First-principles data

We ran r2SCAN meta-GGA on ZrMoSi (#59) and found that its optical dielectric constant (real part, 633 nm) is 4.9 and its Im(ε) at 633 nm is 24.
We ran r²SCAN+rVV10 on PdPt$_3$In$_2$Te$_6$ (#164) and found that its optical dielectric constant (real part, 633 nm) is 0.42 and its Im(ε) at 633 nm is 24.